Computed values

At the r²SCAN+rVV10 level, Ag2 Ce1 Cl8 Na1 in P2/m shows a mean Bader charge (Na) of 0.88 e, a mean Bader charge (Ag) of 0.78 e, a mean Bader charge (Ce) of 2.20 e and a mean Bader charge (Cl) of -0.58 e.

At the r²SCAN+rVV10 level, K3 Np1 Pm3 S8 in R-3m shows a mean Bader charge (K) of 0.82 e, a mean Bader charge (Pm) of 1.96 e, a mean Bader charge (Np) of 2.05 e and a mean Bader charge (S) of -1.30 e.